S at the symmetric Σ9 (114)[1-10] tilt GB in Ir (fcc), areal solute density 0.8 atoms/nm² / RPBE (remark: the same calculation in r2SCAN missed its lab check; a lower structure may exist) / minimum segregation energy over all sites, relative to the most stable bulk Ir site (negative if bound): -1.49 eV